Computed values

## Tl2PO3 (No. 61)
r2SCAN+rVV10 results
energy of formation: -1.66 eV/atom

## LaRh2Si2 (No. 139)
r2SCAN+rVV10 results
computed band gap: 0.00 eV

## K4ZnBeO4 (No. 23)
r²SCAN results
energy of formation: -1.70 eV/atom

## YbNiH3 (No. 221)
r²SCAN results
phonon-limited resistivity at 300 K: 5.4 μΩ cm